{"compound": "Mn2Co3Si", "space_group": "Cmmm", "method": "PBEsol", "E_form [eV per atom]": -0.28}
{"compound": "MgHf2In3", "space_group": "Cmmm", "method": "r2SCAN", "E_form [eV per atom]": -0.25}
{"compound": "K2Se4TlV", "space_group": "I-42m, No. 121", "method": "r2SCAN", "E_form [eV per atom]": -1.05}
{"compound": "Hf2TiZn10Zr7", "space_group": "I4mm, No. 107", "method": "PBEsol", "E_form [eV per atom]": -0.27}
{"compound": "Ga3NiSi2Y3", "space_group": "P-62m, No. 189", "method": "MS-B86bl", "remark": "doubtful: it includes the strain energy of another functional's geometry", "E_form [eV per atom]": -0.71}
{"compound": "Cl4I2Rb2Te", "space_group": "I4/m, No. 87", "method": "HSE06", "E_form [eV per atom]": -1.18}
{"compound": "BiS2Sb3Se2Te2", "space_group": "Pm, No. 6", "method": "PET-OMat-S+D3(BJ) (machine-learned potential)", "E_form [eV per atom]": -0.28}
{"compound": "La4Zn8InGa3", "space_group": "Fmm2", "method": "SevenNet-0 (machine-learned potential)", "E_form [eV per atom]": -0.43}
{"compound": "CrMnAl", "space_group": "I4mm", "method": "MS1", "remark": "doubtful: it includes the strain energy of another functional's geometry", "E_form [eV per atom]": -0.10}
{"compound": "InIr2U2", "space_group": "P4/mbm, No. 127", "method": "r2SCAN", "remark": "doubtful", "E_form [eV per atom]": -0.62}
{"compound": "AgCoF4", "space_group": "Cmmm, No. 65", "method": "r2SCAN", "remark": "not the ground state", "E_form [eV per atom]": -1.86}
{"compound": "CdHg2STe3Zn", "space_group": "Amm2, No. 38", "method": "HSE06", "E_form [eV per atom]": -0.44}
{"compound": "Ra4TeSH4", "space_group": "Cmmm", "method": "PBEsol", "E_form [eV per atom]": -0.94}
{"compound": "CHfNNb", "space_group": "P4mm, No. 99", "method": "r2SCAN", "E_form [eV per atom]": -1.23}
{"compound": "Hf3Se10Ta2", "space_group": "C2/m, No. 12", "system": "two-dimensional crystal, 1L nanosheet", "method": "BEEF-vdW", "remark": "doubtful: it includes the strain energy of another functional's geometry", "E_form [eV per atom]": -1.02}
{"compound": "CaCu3O12Si4", "space_group": "Im-3, No. 204", "method": "LDA", "remark": "doubtful: it includes the strain energy of another functional's geometry", "E_form [eV per atom]": -2.43}
{"compound": "Ge2Si", "space_group": "P2/m, No. 10", "method": "vdW-DF3-opt2", "remark": "doubtful: it includes the strain energy of another functional's geometry", "E_form [eV per atom]": 0.02}
{"compound": "Ge2La3Ni2", "space_group": "Immm, No. 71", "method": "LDA", "remark": "doubtful: it includes the strain energy of another functional's geometry", "E_form [eV per atom]": -0.56}
{"compound": "Pb5S6Sn", "space_group": "P2/m, No. 10", "method": "LAK", "remark": "doubtful: it includes the strain energy of another functional's geometry", "E_form [eV per atom]": -0.71}
{"compound": "Hg3S2Se", "space_group": "P3m1", "method": "r²SCAN+D4", "E_form [eV per atom]": -0.25}
{"compound": "GaAl3P2As2", "space_group": "P3m1", "method": "PBEsol+D3", "remark": "doubtful: it includes the strain energy of another functional's geometry", "E_form [eV per atom]": -0.45}
{"compound": "MoNb5W4", "space_group": "P4/mmm, No. 123", "method": "r2SCAN", "E_form [eV per atom]": -0.05}
{"compound": "KZrF5", "space_group": "Immm", "method": "PET-MAD-S 1.6 (machine-learned potential)", "E_form [eV per atom]": -3.79}
{"compound": "BaMnO7P2", "space_group": "P-1, No. 2", "method": "r2SCAN", "E_form [eV per atom]": -2.75}
{"compound": "PoRa", "space_group": "Fm-3m, No. 225", "method": "r²SCAN+SOC", "remark": "doubtful: it includes the strain energy of another functional's geometry", "E_form [eV per atom]": -1.65}
{"compound": "Pb4S7SeTa4", "space_group": "Cm, No. 8", "method": "MACE-MPA-0 (machine-learned potential)", "E_form [eV per atom]": -0.86}
{"compound": "Co3Ta", "space_group": "I4/mmm, No. 139", "method": "r2SCAN", "E_form [eV per atom]": -0.05}
{"compound": "Co4Ge4TiZr3", "space_group": "Pm, No. 6", "method": "PBEsol", "E_form [eV per atom]": -0.75}
{"compound": "beta-OsP4", "space_group": "P-1, No. 2", "method": "PET-OMAD-S (machine-learned potential)", "E_form [eV per atom]": -0.44}
{"compound": "Cu2Pt3W", "space_group": "P4/mmm, No. 123", "method": "MS-PBEl", "remark": "doubtful: it includes the strain energy of another functional's geometry", "E_form [eV per atom]": -0.24}
{"compound": "V6MoWMn8", "space_group": "Fmmm", "method": "PBEsol", "E_form [eV per atom]": -0.21}
{"compound": "Hf4S8Se2V", "space_group": "Cm, No. 8", "method": "PET-OMat-S (machine-learned potential)", "remark": "doubtful: it includes the strain energy of another functional's geometry", "E_form [eV per atom]": -1.35}